DFT results

When the reactant complex of the gas-phase abstraction Ni(EtCp)2 + H → Ni(cyclo[C(CH2CH2)CHCHCHCH])(EtCp) + H2 (doublet state) is calculated with r2SCAN-D4//ωB97X-D3(BJ) (remark: not checked against measurements), the enthalpy minus the summed enthalpies of the isolated reactants, all at 298 K is -123.8 kJ mol⁻¹.
We ran LAK on r2SCAN geometries on an O vacancy (charge +1; the missing O was bonded to 1 In, 2 Ga and 1 Zn; nearest metals Ga at 1.8 Å, Zn at 2.1 Å, In at 2.3 Å, Ga at 2.3 Å and Ga at 3.4 Å) in amorphous InGaZnO4 (remark: not checked against measurements; a learned potential made the glass; it may ionize in a larger cell; this form is never the stable one in HSE06) and found that its second-moment width √M2 of the full In, Ga and H ESR hyperfine envelope is 81.6 mT, its second-moment width √M2 of the full In, Ga and H ESR hyperfine envelope omitting the nucleus with the largest share of M2 is 45.5 mT and its spin PR (fraction of the ~170-atom supercell) is 0.056.
When single Ti atom on suspended pristine single-layer 1H-MoS2, 2% biaxial tension applied (at the energy maximum along the penetration reaction coordinate) is calculated with r2SCAN+rVV10, the deformation energy, E_def, of the 2D sheet is 6.33 eV.
We ran scalar-relativistic r2SCAN on an isolated Cu⁰–Nb⁰ atom pair (lowest unrestricted SCF solution located) and found that its net number of unpaired electrons at 0.7 Å is 4, its net number of unpaired electrons at 0.8 Å is 4, its net number of unpaired electrons at 0.9 Å is 4, its net number of unpaired electrons at 1 Å is 4, its net number of unpaired electrons at 1.1 Å is 4 and its net number of unpaired electrons at 1.2 Å is 4.
We ran PBEsol ΔSCF on r2SCAN+rVV10 geometries on an N atom (in C4H13N2Si; bonded to 2 C and Si; one of 2 alike) of the adsorbed product of the step N-H* + SiH(NMe2)3 → N-SiH(NMe2)2* + HNMe2 on β-Si3N4 (0001) facet functionalized with NH2 at 6.0/nm² and NH at 6.0/nm² (θ = 0.67 nm⁻²) (remark: its lab check passed, but had no case like this; the product may have lower forms) and found that its N 1s BE (vs. E_vac of the adsorbate-free surface, one-point calibration to experiment) is 402.78 eV and its N 1s CLS relative to the substrate component is 2.23 eV.
We ran harmonic transition-state theory on RPBE//rev-vdW-DF2 on the elementary step NH2N* + * → NHN* + H* on Cu(111) and found that its lg(k_fwd/s⁻¹) at 200 °C is -0.2, its lg(k_fwd/s⁻¹) at 300 °C is 2.0, its lg(k_fwd/s⁻¹) at 400 °C is 3.6 and its log10 kb (s⁻¹ per site, unit coverages) at 300 °C is 4.4.
We ran harmonic transition-state theory on r2SCAN+rVV10//rev-vdW-DF2 on the reaction CHC(C)O* → CCO* + CH* on Rh(211) (remark: the same calculation in rev-vdW-DF2 missed its lab check on barriers; the slab's lower magnetic state isn't used) and found that its lg(k_fwd/s⁻¹) at 200 °C is 3.8, its lg(k_fwd/s⁻¹) at 300 °C is 5.5, its lg(k_fwd/s⁻¹) at 400 °C is 6.7 and its log10 kb (s⁻¹ per site, unit coverages) at 300 °C is -0.7.
When an O atom (neighbours In at 2.07 Å (which has 5 O), In at 2.09 Å (6 O), In at 2.20 Å (6 O); 3.6 Å from the defect) at an O vacancy (charge 0; the missing O was bonded to 2 In, 1 Ga and 1 Zn; nearest metals In at 1.6 Å, In at 2.0 Å, Zn at 2.5 Å, Ga at 2.8 Å and Zn at 3.6 Å) in a-InGaZnO (In:Ga:Zn = 5:1:3) is calculated with LAK with a full core hole on r2SCAN geometries (remark: such values missed their lab check; a learned potential made the glass), the O K-edge onset energy relative to that of the same atom in the defect-free cell is -0.60 eV and the O K-edge absorption centroid shift relative to the same atom without the defect is 0.13 eV.
We ran PBEsol ΔSCF on r2SCAN+rVV10 geometries on a surface Al atom (bonded to F and 4 O, and to F of the adsorbate; 1.8 Å below the adsorbate-free surface's top heavy atom) beside intact adsorbed CHF3 on non-crystalline Al2O3 carrying 7.2 fluorine atoms per nm² of surface (θ = 0.90 nm⁻²) (remark: its lab check passed, but had no case like this; one small patch, and a learned potential made the glass; the surface is metastable, as it has a lower form; its calibration, in a metal, may not carry over) and found that its Al 2p3/2 BE (vs. E_vac of the adsorbate-free surface, one-point calibration to experiment) is 81.83 eV.
When one NO molecule in organosilicate glass (SiCOH) with CH3/Si = 1/3 (Si30C10O55H30 model) is calculated with transition-state theory on r2SCAN+rVV10 (remark: not checked against measurements; the glass is a bond-switching model; the search can miss sites where the gas takes an electron or reacts; uncertain by an order of magnitude or more; a real film may be far more permeable; in some cells the gas only turns or shifts at the saddle, or the top is approximate, as no saddle converged, or the barrier is only a lower bound for its path), the log10 of the permeability coefficient in mol/(m·s·Pa) at infinite dilution and 25 °C, median over 5 simulation cells is -20.0, the log10 of the permeability coefficient in mol/(m·s·Pa) at infinite dilution and 200 °C, median over 5 simulation cells is -18.1 and the log10 of the permeability coefficient in mol/(m·s·Pa) at infinite dilution and 400 °C, median over 5 simulation cells is -17.1.
When an N atom (bonded to 2 C, and to Si of the surface) of intact adsorbed pyridine on non-crystalline SiO2 carrying 4.1 fluorine atoms per nm² of surface (θ = 0.69 nm⁻²) is calculated with PBEsol ΔSCF on r2SCAN+rVV10 geometries (remark: its lab check passed, but had no case like this; one small patch, and a learned potential made the glass; the surface is metastable, as it has a lower form), the N 1s BE (vs. E_vac of the adsorbate-free surface, one-point calibration to experiment) is 406.27 eV.
We ran rev-vdW-DF2//PBE0-D3(BJ) on the gas-phase reaction BH2N(CH3)2 → BN(CH3)2 + H2 (remark: not checked against measurements) and found that its ΔrH(298 K) is 303.1 kJ mol⁻¹.